{"formula": "Ba3SrFe2Se9", "sg": "P3m1, no. 156", "case": "at 1.5 gigapascals", "xc": "r2SCAN", "remark": "not the ground state", "magnetic moment per atom [μB per atom]": 0.00}
{"formula": "Fe3Sn2Ge", "sg": "P6/mmm, no. 191", "case": "moments aligned ↑↑↓", "xc": "PBEsol", "remark": "doubtful", "magnetic moment per atom [μB per atom]": 0.01}